First-principles data

Task: estimate the r²SCAN+rVV10 result for the MgCoO$_{3}$ (0001) surface (No. 148) (13.5 Å thick) (remark: doubtful: it includes the strain energy of another functional's geometry).
Answer: surface energy 1.27 J/m2

Q: What does HSE06 hybrid DFT give for arsenic substituting for phosphorus (AsP) (6-fold site) in Ca$_{3}$Al$_{2}$P$_{4}$ (No. 15) (1/16 substitution)?
A: The theoretical widest DOS gap near the Fermi level E$_{F}$ is 1.916 eV and the theoretical HOMO-LUMO gap is 1.916 eV.

Q: What does DFT (PBEsol) give for antimony substituting for silicon (SbSi) in a sheet of silicon ditelluride (1/8 substitution) (remark: doubtful)?
A: The substitution energy E$_{sub}$ is 0.93 eV.

Q: What does PBEsol+DMFT give for gallium substituting for aluminum (GaAl) in WFe$_{2}$Al (No. 123) (1/8 substitution) (remark: doubtful: the result may owe much to the strain of another method's geometry)?
A: The largest long-lived d-shell local moment in the paramagnetic state is 0.531 μB and the largest instantaneous d-electron local moment is 1.759 μB.

Q: What does HSEsol give for Mg2SbAsTe4Br2 (Cm)?
A: The theoretical E$_{gap}$ is 1.51 eV.

In the lab, undoped Ga0.25Al0.75As (alloy, F-43m) shows a band gap of 2.0 eV (300 K, indirect, Schottky barrier photoresponse).
Task: estimate the HSE06 hybrid DFT result for a neutral As vacancy (site 4 of 8) in GaAl3As4 (P3m1) (64-atom cell).
Answer: theoretical widest DOS gap near the Fermi level E$_{F}$ 0.496 eV and theoretical HOMO-LUMO gap 0.000 eV

Q: What does HISS give for cadmium substituting for silicon (CdSi) in α-diplatinum silicide (1/8 substitution) (remark: doubtful: the cell's symmetry or starting geometry may have kept it from a lower structure)?
A: The electronic DOS in a window of about ±0.4 eV centered on the Fermi energy is 0.247 states/eV per atom.

Task: estimate the DFT (PBEsol) result for Ti$_{2}$SiMoC$_{4}$ (No. 156).
Answer: electronic DOS in a window of about ±0.4 eV centered on the Fermi energy 0.390 states/eV per atom

Task: estimate the r²SCAN+D3(BJ) result for the (110) surface of Zn3Al (P4/mmm) (7.8 Å film).
Answer: E$_{vac}$ − E$_{F}$ 4.52 eV

Task: estimate the r2SCAN meta-GGA result for Cl substituting for O in Ba2LaRuO6 (R-3) (1 in 18) (remark: not the ground state).
Answer: substitution energy E$_{sub}$ 1.41 eV

As measured, bulk Al2O3 (phase not stated) has a band gap of 8.7 eV.
Task: estimate the HSE06 hybrid DFT result for the (001) surface of Al2O3 (C2/c) (11.6 Å film).
Answer: theoretical E$_{gap}$ 5.46 eV

Q: What does r2SCAN meta-GGA give for the (111) surface of Li2PtH6 (Fm-3m) (15.3 Å film)?
A: The electron affinity χ is 2.88 eV.

Task: estimate the DFT (PBEsol) result for the ZrPd$_{2}$Sb (10$\bar{1}$0) surface (No. 194) (7.7 Å thick).
Answer: surface energy 1.63 J/m2

Task: estimate the r2SCAN meta-GGA result for the Ag$_{4}$ZnIn$_{2}$ (1 0 0) surface (No. 12) (17.4 Å thick).
Answer: avg. NN distance r$_{NN}$ 2.751 Å, slab thickness d between the centres of the outermost atoms 16.18 Å and shortest interatomic distance d$_{min}$ 2.618 Å

Task: estimate the DFT (PBEsol) result for La2Co2Si (R-3m).
Answer: electronic DOS in a window of about ±0.4 eV centered on the Fermi energy 1.052 states/eV per atom

Task: estimate the DFT (PBEsol) result for the rutile stannic oxide (1 0 1) surface (10.7 Å thick).
Answer: surface energy 1.56 J/m2

Task: estimate the HSE06 hybrid DFT result for the Y$_{6}$NiBr$_{10}$ (0 1 0) surface (No. 2) (8.1 Å thick).
Answer: avg. NN distance r$_{NN}$ 2.768 Å, slab thickness d between the centres of the outermost atoms 7.490 Å and shortest interatomic distance d$_{min}$ 2.574 Å

Q: What does DFT-LDA give for zinc substituting for copper (ZnCu) in Pt$_{7}$Cu (No. 225) (1/4 substitution)?
A: The electronic DOS in a window of about ±0.4 eV centered on the Fermi energy is 1.115 states/eV per atom.

Q: What does DFT-LDA give for SnSi$_{3}$S$_{6}$ (No. 146)?
A: The harmonic average of the effective mass of holes over crystal directions is 0.655 m_e.

Task: estimate the DFT (PBEsol) result for the MnRhSb (1 1 0) surface (No. 216) (4.2 Å thick).
Answer: E$_{vac}$ − E$_{F}$ 4.45 eV

Q: What does PET-MAD-S 1.6 (machine-learned potential) give for Pb$_{6}$Te$_{3}$SeBr$_{4}$ (No. 1)?
A: The bulk modulus B is 14 GPa.

Task: estimate the DFT (PBEsol) result for a neutral Fe-on-Sr antisite in LiSr2Fe2N3 (C2/c) (32-atom cell).
Answer: average outward breathing displacement of the defect's nearest neighbours -0.105 Å and maximum change in position of a host atom 1.457 Å

Q: What does DFT-LDA give for a neutral phosphorus vacancy (VP) in In$_{2}$Ga$_{2}$PSb$_{3}$ (No. 156) (32-atom simulation cell, with respect to the elemental phases) (remark: doubtful: it includes the strain energy of another functional's geometry)?
A: The formation energy is 2.30 eV.

Task: estimate the DFT (PBEsol) result for SrPd2Al (P63/mmc).
Answer: electronic DOS in a window of about ±0.2 eV centered on the Fermi energy 0.438 states/eV per atom

Q: What does HSE06 hybrid DFT give for the (001) surface of GeSi2 (Pmna) (5.5 Å film, hydrogen-capped)?
A: The VBM depth below vacuum is 5.55 eV.

Task: estimate the BLYP result for a neutral zirconium vacancy (VZr) in PbFCl-type zirconium oxysulfide (24-atom simulation cell, with respect to the elemental phases) (remark: doubtful: it includes the strain energy of another functional's geometry).
Answer: formation energy 9.93 eV

Task: estimate the optB86b-vdW result for a neutral vanadium-on-tantalum antisite (site 3 of 3) in Ta$_{4}$NbVN$_{6}$ (No. 174) (36-atom simulation cell).
Answer: electronic DOS in a window of about ±0.4 eV centered on the Fermi energy 0.215 states/eV per atom

Q: What does r2SCAN meta-GGA give for Fe$_{5}$Co$_{3}$Pd$_{2}$ (No. 12)?
A: The heat of formation is -0.10 eV atom⁻¹.

Task: estimate the HSE06 hybrid DFT result for a neutral Ti vacancy (site 1 of 3) in Ti7Co3 (P63mc) (40-atom cell, Ti-rich) (remark: doubtful: it includes the strain energy of another functional's geometry).
Answer: formation energy 2.16 eV

Q: What does r2SCAN meta-GGA give for the SrCuBiS$_{3}$ (0 1 0) surface (No. 11) (7.9 Å thick)?
A: The theoretical minimum direct band gap is 1.444 eV.

Task: estimate the DFT (PBEsol) result for a thin film exposing the (10$\bar{1}$0) face of Ca$_{2}$Au$_{6}$Sb (≈11-Å-thick layer with the outermost Au substituted by Pt, indices in the ordered crystal's lattice basis).
Answer: electronic DOS in a window of about ±0.2 eV centered on the Fermi energy 0.371 states/eV per atom

Q: What does r²SCAN+D3(BJ) give for orthorhombic Ca2HFBrCl (I212121)?
A: The mean atomic volume is 18.2 Å^3/atom.